{"compound": "aminated m-HfO₂(001) surface with bridging NH₂ and bridging OH coverages of 3.8 and 3.8 nm⁻², respectively", "system": "Mo atom (in ClMoO2; bonded to 2 O and Cl, and to N and O of the surface) of the adsorbed product of the step N-H* + MoO2Cl2 → N-MoO2Cl* + HCl, at a coverage of 0.95/nm²", "method": "r2SCAN ΔSCF on r2SCAN+rVV10 geometries", "remark": "not checked against measurements; the surface is metastable, as it has a lower form; the product may have lower forms; less sure, as electrons probably drifted into a level that the hole pulls down; less sure for a transition metal in a compound", "Mo 3d5/2 XPS chemical shift vs. Mo bonded to 2 O and 2 Cl in MoO₂Cl₂ vapor [eV]": -3.14, "Mo 3d5/2 XPS shift, final-state part (ref. Mo bonded to 2 O and 2 Cl in MoO₂Cl₂ gas) [eV]": -1.82}
{"compound": "α-cristobalite SiO₂(101) surface with 4.9 single silanol groups per nm²", "system": "Mo atom (in Cl3HMoO2; bonded to 2 O and 3 Cl, and to O of the surface) of the adsorbed product of the step O-MoCl4* + H2O2 → O-MoCl3(OOH)* + HCl (earlier: MoCl5 binds at O-H and loses Cl as HCl), at a coverage of 0.61/nm²", "method": "PBEsol ΔSCF on r2SCAN+rVV10 geometries", "remark": "not checked against measurements; the product may have lower forms; about the mean of a spin-split line; functionals disagree widely; less sure for a transition metal in a compound", "core-level Mo 3d5/2 binding-energy shift relative to Mo bonded to 6 C in gaseous hexacarbonylmolybdenum [eV]": 2.89}